DFT-r2SCAN gives ordered Al0.4Ga0.6N (#44) a G_VRH of 119.6 GPa, a polycrystalline Young's modulus (Hill) of 299.9 GPa, a ν_H of 0.254, an empirically predicted hardness H_V of 18.06 GPa and an aggregate compressional wave velocity V_P of 8.492 km/s.